First-principles data

According to SevenNet-l3i5 (machine-learned potential), MgCu2SnTe4 (Amm2) has a formation energy of -0.31 eV/atom.

At the PBEsol level, Hf₃Nb₃Ir₂ (Pmm2) shows a formation energy of -0.45 eV/atom.

At the PBEsol level, Mn4ZnGaN2 (P-6m2) shows a formation energy of -0.36 eV/atom.

According to r2SCAN, K2CaH4 (I4/mmm) has a formation energy of -0.42 eV/atom.

At the WC level, RhAgRu6 (P2/m) (remark: doubtful: it includes the strain energy of another functional's geometry) shows a formation energy of 0.22 eV/atom.

At the BEEF-vdW level, Ta₄MoSe₁₀ (Cm) shows a formation energy of -0.74 eV/atom.

At the TM level, ScIn₄ (P2₁/m) (remark: doubtful: it includes the strain energy of another functional's geometry) shows a formation energy of -0.27 eV/atom.

According to r2SCAN+rVV10, Fe5Ni6Sn (C2/m) (remark: doubtful: it includes the strain energy of another functional's geometry) has a formation energy of -0.06 eV/atom.

At the LDA level, LaRuPtSi₂ (P4/nmm) (remark: doubtful: it includes the strain energy of another functional's geometry) shows a formation energy of -1.02 eV/atom.

According to LDA, ordered Cs₀.₅Na₀.₅O₄Br₀.₅Cl₀.₅ (R3m) has a formation energy of -0.76 eV/atom.

According to PBEsol, NiS2O7 (P-1) has a formation energy of -1.25 eV/atom.

At the LDA level, Mg₂PbHg₄Te₇ (R3m) (remark: doubtful: it includes the strain energy of another functional's geometry) shows a formation energy of -0.26 eV/atom.

At the PET-MAD-S 1.6 (machine-learned potential) level, Cs₂HgF₆ (Fm3̄m) shows a formation energy of -2.00 eV/atom.

At the r2SCAN+D3(BJ) level, C6H12Cl2HgN4Te3 (P-1) shows a formation energy of -0.11 eV/atom.

At the MACE-MPA-0 (machine-learned potential) level, NbCo (R3̄m) (remark: doubtful: it relaxed to a cell whose proportions differ from the given one's by over 8%) shows a formation energy of 0.21 eV/atom.

According to LDA, Cr₂InC (R3m) (remark: doubtful: it includes the strain energy of another functional's geometry) has a formation energy of 0.01 eV/atom.

At the r2SCAN level, Sr₃ZnO₄ (Pm3̄m) shows a formation energy of -2.45 eV/atom.

According to PBEsol, Ca₂IrO₄ (I4/mmm) has a formation energy of -2.01 eV/atom.

According to LDA, ordered MnAl₀.₅Ga₀.₅ (P4/mmm) has a formation energy of -0.11 eV/atom.

At the HSE06 level, Ni₄CoAl₅ (P4/mmm) (remark: doubtful: it includes the strain energy of another functional's geometry) shows a formation energy of -0.68 eV/atom.

According to r2SCAN+D3(BJ), InBi2Te4 (R3m) (R3m order with 30% unlike pairs) has a formation energy of -0.27 eV/atom.

At the SCAN level, RbGeBi (P6₃mc) shows a formation energy of -0.21 eV/atom.

At the vdW-DF-cx level, TaTi4S6Se4 (P3m1) (remark: doubtful: it includes the strain energy of another functional's geometry) shows a formation energy of -1.36 eV/atom.

According to LDA, Ca2LaPt2PdPb3 (Amm2) (remark: doubtful: it includes the strain energy of another functional's geometry) has a formation energy of -0.79 eV/atom.

According to r2SCAN, WIr₂Co (Cmcm) has a formation energy of -0.21 eV/atom.

At the WC level, TlICl₆ (R3̄m) shows a formation energy of -0.46 eV/atom.

At the MACE-MPA-0 (machine-learned potential) level, Sc3Zn4 (I4/mmm) shows a formation energy of -0.21 eV/atom.

According to PBEsol, Sb₂AsTe (R3̄m) has a formation energy of 0.02 eV/atom.

According to LAK, Si₃N (Cmmm) (remark: doubtful: it includes the strain energy of another functional's geometry) has a formation energy of 0.53 eV/atom.

At the PBEsol level, MgWSe₄ (P2/c) shows a formation energy of -0.42 eV/atom.

At the PET-OMat-S (machine-learned potential) level, Ni₄Ag₃ (I4/mmm) shows a formation energy of 0.17 eV/atom.

According to LDA, NbB₃ (R3̄m) (remark: doubtful: it includes the strain energy of another functional's geometry) has a formation energy of -0.55 eV/atom.